First-principles data

## 4H-SiC (space group P63mc), C on Si's site next to C on Si's site, 4H polytype, charge +1, spin 1/2, on the quasi-cubic site of Si and the quasi-cubic site of Si, about C1 symmetry, nucleus: C with 4 Si at 1.87 to 1.90 Å, 2.92 Å from the atom with the most spin
HSE results
isotropic ¹³C hyperfine coupling a: 15.3 MHz
axial ¹³C hyperfine coupling b (A∥ = a + 2b): 4.60 MHz
net spin on the atom (in its Voronoi cell): 0.041 electrons
net s spin on the atom (in its PAW sphere): 0.003 electrons
net p spin on the atom (in its PAW sphere): 0.023 electrons

## carbon (space group Fd-3m, #227), substitutional Cd dopant, charge -1, spin 1/2, about C3v symmetry, nucleus: C with 3 C at 1.48 to 1.50 Å and 1 Cd at 1.90 Å, 3.09 Å from the atom with the most spin, mean of 3 alike
DD-PBE0 on HSE06 geometries results
isotropic ¹³C hyperfine coupling a: 3.59 MHz
axial ¹³C hyperfine coupling b (A∥ = a + 2b): 6.64 MHz
net spin on the atom (in its Voronoi cell): 0.051 electrons